r2SCAN predicts that an O atom (bonded to 1 In and 2 Ga; 2.79 Å from the defect) at an O vacancy (charge +2; the missing O was bonded to 1 In, 1 Ga and 2 Zn; nearest metals Zn at 1.9 Å, Ga at 2.0 Å, In at 2.0 Å, Zn at 2.7 Å and Zn at 3.7 Å) in non-crystalline In–Ga–Zn oxide with [In]:[Ga]:[Zn] = 2:1:1 (remark: not checked against measurements; a learned potential made the glass; includes a lasting rearrangement of the glass; without the cell's charged background, about 0.2 eV higher per unit of positive charge; with the core hole its sign may differ) has an initial-state ΔBE(O 1s) vs. the O mean in the defect-free film of 0.11 eV and an initial-state O 1s core-level binding energy shift relative to the same atom in the defect-free structure of 0.06 eV.
HSE06 predicts that F substituting for O in a stack of orthorhombic Hf0.5Zr0.5O2 sandwiched between TiN(111) electrodes (1.1 Å from the terminating plane of the electrode at interface 1, local bonding 3 Ti + 1 Zr, density per area 6.3×10¹³ cm⁻²) (remark: one site in one model; includes another atom's leaving its site; the oxide holds a little charge at the Fermi level; run without spin; only its sign was checked against measurements) has a ΔΦe, positive for increasing effective work function of 0.00 eV.
ωB97M(2)//PBE0-D3(BJ) predicts that the gas-phase reaction IrCl(PF3)2 → IrCl(PF3) + PF3 (remark: not checked against measurements; spin-orbit coupling is treated only roughly) has a bond dissociation enthalpy, ΔH_298 of 281.4 kJ/mol.
transition-state theory on ωB97M-V//PBE0-D3(BJ) gives the gas-phase reaction InH2(NH2) → InH + NH3 (remark: not checked against measurements) a log10 of the HPL rate constant k∞ in s⁻¹ at 200 °C of -11.1, a log10 of the HPL rate constant k∞ in s⁻¹ at 300 °C of -6.8 and a log10 of the HPL rate constant k∞ in s⁻¹ at 400 °C of -3.8.
ωB97M-V//PBE0-D3(BJ) gives the gas-phase reaction TaEt5 + HF → TaEt4F + C2H6 a reaction enthalpy at 298 K of -217.2 kJ/mol, a reaction Gibbs energy, ΔrG, at T = 298 K and p = 1 bar of -228 kJ/mol, a reaction Gibbs energy, ΔrG, at T = 500 K and p = 1 bar of -233 kJ/mol and a reaction Gibbs energy, ΔrG, at T = 700 K and p = 1 bar of -236 kJ/mol.
r2SCAN + a Boltzmann size-effect model gives LiIrIn2 (Fm-3m) ((001) top surface, current along [110], single crystal with fully diffuse surfaces) (remark: not checked against measurements; its bulk resistivity comes from a calculation that missed its lab check) an electrical resistivity at T = 295 K for a square cross-section interconnect line with 5 nm width of 28.5 μΩ cm, an electrical resistivity at T = 295 K for a square cross-section interconnect line with 10 nm width of 18.5 μΩ cm and an electrical resistivity at T = 295 K for a square cross-section interconnect line with 20 nm width of 13.5 μΩ cm.
r2SCAN gives an O atom (neighbours Zn at 1.86 Å (which has 3 O), Zn at 2.06 Å (5 O), Zn at 2.08 Å (4 O), Zn at 2.18 Å (4 O); 3.28 Å from the defect) at an O vacancy (charge +1; the missing O was bonded to 2 In and 2 Zn; nearest metals Zn at 2.0 Å, In at 2.1 Å, In at 2.3 Å, Zn at 2.5 Å and In at 3.2 Å) in amorphous In-Ga-Zn oxide (In:Ga:Zn = 1:1:2) (remark: not checked against measurements; a learned potential made the glass; this form is never the stable one in HSE06) an isotropic ¹⁷O hyperfine constant a_iso of -25.0 MHz, an oxygen-17 principal hyperfine parameter A of smallest magnitude of -17.9 MHz, a ¹⁷O HFC tensor principal value of intermediate magnitude of -18.3 MHz and a principal ¹⁷O HFCC (largest in magnitude) of -38.7 MHz.
transition-state theory on rev-vdW-DF2//r2SCAN+rVV10 gives the reaction AsH3(g) → AsH2* + H* (dissociative adsorption) at neighbouring atoms of two dimers in one row (bare Ge and bare Ge) on 2×1-reconstructed clean Ge(001) (slab model with a 2.56 nm² lateral cell) (remark: r2SCAN+rVV10 missed its lab check on barriers) a decadic logarithm of the rate per available site in 1/s, from the gas phase over the barrier, at 1 Torr and 300 °C of 3.4, a decadic logarithm of the rate per available site in 1/s, from the gas phase over the barrier, at 1 Torr and 400 °C of 3.2, a decadic logarithm of the rate per available site in 1/s, from the gas phase over the barrier, at 1 Torr and 500 °C of 3.1, a log₁₀ of the first-order rate constant for reaction from the adsorbed state, in s⁻¹, at 300 °C of 9.0, a log₁₀ of the first-order rate constant for reaction from the adsorbed state, in s⁻¹, at 400 °C of 9.5 and a log₁₀ of the first-order rate constant for reaction from the adsorbed state, in s⁻¹, at 500 °C of 9.9.
r2SCAN gives an O atom (bonded to 2 In and 1 Ga at 1.84 to 2.04 Å) in amorphous InGaZnO4 (cooled at 3 K/ps) (defect-free, quenched sample 1) (remark: such values missed their lab check; a learned potential made the glass) a ¹⁷O quadrupole coupling C_Q (eQV_zz/h) of 5.19 MHz and an EFG asymmetry parameter η of 0.30.
HSE06 on r2SCAN geometries gives an O atom (bonded to 2 In and 2 Zn; 3.46 Å from the defect) at interstitial H (charge +1; as a hydroxyl; nearest metals Zn at 2.6 Å, Ga at 2.7 Å, Zn at 2.8 Å, Zn at 2.8 Å and In at 2.9 Å) in non-crystalline In–Ga–Zn oxide with [In]:[Ga]:[Zn] = 5:1:6 (remark: such values missed their lab check; a learned potential made the glass; the sign means little, as η is near 1) a ¹⁷O quadrupole coupling C_Q (eQV_zz/h) of -1.61 MHz.
rev-vdW-DF2 gives free-standing hexagonal BN monolayer with one N atom replaced by SH a stable charge state at midgap Fermi level of 0.00 e.
harmonic transition-state theory on r2SCAN+rVV10//rev-vdW-DF2 gives the reaction C2H5* → CH3CH* + H* on Al/Co-terminated CoAl(110) (remark: the same calculation in rev-vdW-DF2 missed its lab check on barriers; the slab's lower magnetic state isn't used) a 200 °C forward rate constant, log10(k/s⁻¹) of 10.5, a 300 °C forward rate constant, log10(k/s⁻¹) of 11.0, a 400 °C forward rate constant, log10(k/s⁻¹) of 11.3 and a log₁₀(k_−1/s⁻¹), reverse step, per site with θ = 1 for each reacting adsorbate, T = 300 °C of 4.3.
HSE06//r2SCAN+rVV10 predicts that a rearranged form of bare β-Ga2O3(010), after replacing 10.2 O per nm² by S (periodic surface cell, 1.37 nm² in area) (remark: a rebuilt layer, which a real surface needn't reach) has a vacuum level offset between the modified and unmodified surfaces (modified minus unmodified), referenced to the bulk-like region of the slab of -0.36 eV.
r2SCAN+rVV10//rev-vdW-DF2 predicts that solid Y(iPr-guan)3 (molecular solid crystallizing in P-1, primitive cell containing 2 formula units) (remark: the same calculation in rev-vdW-DF2 missed its lab check on differences between like compounds; melting and decomposition are ignored) has a log10 of the vapor pressure in Pa at 25 °C of -8.7, a log10 of the vapor pressure in Pa at 150 °C of -0.7, a log10 of the vapor pressure in Pa at 200 °C of 1.3, a log10 of the vapor pressure in Pa at 250 °C of 2.9 and a temperature for a sublimation pressure of 1 Torr of 497 K.
transition-state theory on r2SCAN-D4//PBE0-D3(BJ) gives the gas-phase reaction SiMeCl3 + HF → SiFCl3 + CH4 (remark: not checked against measurements; the barrier from the reactants' complex may be much higher) a log10 of the pseudo-first-order rate constant in s⁻¹ at 100 Pa of co-reactant and 200 °C of -14.3, a log10 of the pseudo-first-order rate constant in s⁻¹ at 100 Pa of co-reactant and 300 °C of -11.3 and a log10 of the pseudo-first-order rate constant in s⁻¹ at 100 Pa of co-reactant and 400 °C of -9.3.
ωB97X-D3(BJ) gives gaseous Nb(NtBu)(NEt2)3⁻ (doublet, anion of: (tert-butylimido)tris(diethylamido)niobium (TBTDEN)) a ZPVE of 14.749 eV.
B2GP-PLYP-D3(BJ)//ωB97X-D3(BJ) predicts that the dissociation of C5F10O into CF3C(O)C(CF3)2 and F in the gas phase (parent molecule: perfluoro(3-methyl-2-butanone)) (remark: not checked against measurements) has a bond dissociation energy (BDE) at 0 K of 4.39 eV.
r2SCAN ΔSCF on r2SCAN+rVV10 geometries gives a Zr atom (bonded to 4 Cl, and to F of the surface) of intact adsorbed ZrCl4 on α-cristobalite SiO2(101) at a surface fluorine coverage of 4.9 nm⁻² (adsorbed at an areal density of 0.61/nm²) (remark: its lab check passed, but had no case like this; its calibration, in a metal, may not carry over; less sure for a transition metal in a compound) an EB(Zr 3d5/2) (adsorbate-free surface E_vac = 0, calibrated to one experimental line) of 188.77 eV.
rev-vdW-DF2 predicts that HCN adsorbed on the Co/Si-terminated CoSi(100) surface has a minimum adsorbate–surface C–Co distance of 1.87 Å, a minimum adsorbate–surface N–Si distance of 1.85 Å, a minimum adsorbate–surface N–Co distance of 2.06 Å, an adsorbate C–H bond length of 1.09 Å and an adsorbate C–N bond length of 1.25 Å.
r2SCAN+rVV10//rev-vdW-DF2 predicts that the (130) surface of ZrSi2 (Cmcm) (outer planes as cut: Si/Zr/Si/Si at depths of 0.0/0.2/0.3/1.2 Å, axes: 3.7 × 14.8 × 3.7 Å) (remark: not checked against measurements) has an E_vac − EF of 4.28 eV. As measured, ZrSi2 (Cmcm) has a work function of 3.95 eV.
rev-vdW-DF2 gives the elementary step BBr3* + * → BBr2* + Br* on Mo(111) (remark: this method missed its lab check; a reactant or product has no intact minimum) an activation barrier relative to the adsorbed reactant of 0.01 eV and an apparent activation barrier, referenced to the gas-phase reactant of -3.03 eV.
scalar-relativistic r2SCAN gives an isolated neutral Hf–Pt atom pair (best candidate found for the electronic ground state) a relative energy E_rel of the second-lowest vs. the lowest electronic configuration found at 0.45 Å of 0.38 eV, a relative energy E_rel of the second-lowest vs. the lowest electronic configuration found at 0.5 Å of 0.75 eV, a relative energy E_rel of the second-lowest vs. the lowest electronic configuration found at 0.6 Å of 0.05 eV, a relative energy E_rel of the second-lowest vs. the lowest electronic configuration found at 0.7 Å of 0.08 eV, a relative energy E_rel of the second-lowest vs. the lowest electronic configuration found at 0.8 Å of 0.34 eV and a relative energy E_rel of the second-lowest vs. the lowest electronic configuration found at 0.9 Å of 0.72 eV.
detailed balance with unit sticking on r2SCAN+rVV10//rev-vdW-DF2 predicts that SiHCl3 adsorbed on Si-terminated TaSi2(10-12) (remark: the same calculation in rev-vdW-DF2 missed its lab check on binding energies; some starts fell apart, so it may be short-lived) has a log10 of the desorption rate constant in s⁻¹ at 200 °C of 12.2, a log10 of the desorption rate constant in s⁻¹ at 300 °C of 12.7 and a log10 of the desorption rate constant in s⁻¹ at 400 °C of 13.1.
r2SCAN+rVV10 predicts that an isolated slab with 12 metal-atom layers built from bulk P21/c ZrO2 in the (101) orientation (no adsorbates) (remark: not checked against measurements) has a layer-resolved ECoN averaged over both slab faces, cation layer 1 from the surface of 4.8, a layer-resolved ECoN averaged over both slab faces, cation layer 2 from the surface of 5.9, a layer-resolved ECoN averaged over both slab faces, cation layer 3 from the surface of 6.7, a layer-resolved ECoN averaged over both slab faces, cation layer 4 from the surface of 6.6, a layer-resolved ECoN averaged over both slab faces, cation layer 5 from the surface of 6.7 and a layer-resolved ECoN averaged over both slab faces, cation layer 6 from the surface of 6.7.
HSE06 gives In-site Co (Co_In) in wurtzite InN (P6_3mc, no. 186) (remark: an unsure finite-size correction; less sure for a partly filled d or f shell; a charge may not be stable; this method missed its lab check) a (+/0) thermodynamic transition level above the valence band edge of 0.08 eV and a (+/0) thermodynamic transition level below the conduction band edge of 0.59 eV.
r2SCAN+rVV10 predicts that isolated Pd atom on substrate-free 1T-HfS2 single layer with a cross-layer S vacancy pair on nearest-neighbour top and bottom sites (remark: this method missed its lab check) has a binding energy at the global-minimum site with respect to the free atom, positive if bound of 5.39 eV, a saddle-point energy for passing through, measured from the free-atom limit of -4.01 eV, an energy change on moving one Pd atom from the bulk to its most stable site of -0.95 eV, a saddle-point energy for Pd permeation through the sheet, relative to bulk Pd of 0.43 eV, an energy of the most strongly bound site measured from the adatom state on the pristine sheet of -1.71 eV and a transition-state energy for passing through the sheet, relative to an adatom on the pristine sheet of -0.34 eV.
r2SCAN predicts that O-deficient orthorhombic Pca2_1 ZrO2 with uncompensated vacancies on 3.12% of the O sites ((001)-oriented film, +2% biaxial strain, Zr32O62 supercell) (remark: not checked against measurements) has an εr^S (static, mean) of 28.2, an εzz^S (static, z along the film normal) of 29.5, a ⟨ε∞⟩ of 5.49, a static dielectric constant along the long a axis at fixed strain of 23.4, a static dielectric constant along b at fixed strain of 31.9 and an εc at fixed strain (static, polar axis) of 29.5.
ωB97M-V//ωB97X-D3(BJ) predicts that electron-impact dissociative attachment of AlI2 gas forming AlI and I⁻ (remark: not checked against measurements) has a thermodynamic threshold energy at 0 K of -1.48 eV.
r2SCAN gives an O atom (bonded to 2 Ga and 1 Zn at 1.86 to 1.99 Å) in non-crystalline In–Ga–Zn oxide with [In]:[Ga]:[Zn] = 2:2:1 (quenched structure 4, no defects) (remark: such values missed their lab check; a learned potential made the glass) a ¹⁷O quadrupole coupling C_Q (eQV_zz/h) of 5.51 MHz and an EFG asymmetry parameter η of 0.55.
r2SCAN+rVV10 predicts that tetragonal (P42/nmc) Hf0.5Zr0.5O2 with La on 12.5% of the cation sites and compensating vacancies on 3.12% of the O sites (clamped to the polar phase's (001) plane at 0% biaxial strain, in its own lowest orientation, one quasi-random Hf14Zr14La4O62 cell) (remark: the tetragonal cell is distorted, and is tetragonal only on average) has a mean Born effective charge on La atoms of 4.21 e, a mean Born effective charge on Hf atoms of 5.23 e, a mean Born effective charge on Zr atoms of 5.34 e and a mean Born effective charge on O atoms of -2.66 e.
LAK on r2SCAN geometries predicts that an In atom (neighbours O at 2.04, 2.11, 2.21 and 2.36 Å; H at 1.82 Å; nearest metal Zn at 3.10 Å; 1.82 Å from the defect) at interstitial H (charge -1; as H on metal; nearest metals In at 1.8 Å, In at 2.1 Å, In at 2.7 Å, Zn at 3.1 Å and Zn at 3.4 Å) in a-In-Zn-O (cation ratio In:Zn = 2:1) (remark: such values missed their lab check, which had only other elements; a learned potential made the glass; usually not the lowest form at this charge) has a ¹¹⁵In nuclear quadrupole coupling constant (C_Q) of -375 MHz and an EFG asymmetry parameter η of 0.31.
transition-state theory on HSE06-D3(BJ)//r2SCAN+rVV10 predicts that the reaction O-H* + HfCl4 → O-HfCl3* + HCl at a full inhibitor layer of ethanethiol (bound by EtSH + OH* → C2H5S* + H2O; 3.3 per nm²) on amorphous HfO2 with 6.7 OH/nm² (1.19 nm² surface unit cell, gas-phase pressure of 10 Pa) (remark: not checked against measurements; from a constrained structure, not a true saddle; one patch of a glass that a learned potential made; the separated products may be too high; with estimated vibrations) has a log10(r_net / s⁻¹) per site at 150 °C, competing reactions neglected of 4.1, a log10(r_net / s⁻¹) per site at 250 °C, competing reactions neglected of 4.1 and a log10(r_net / s⁻¹) per site at 350 °C, competing reactions neglected of 4.1.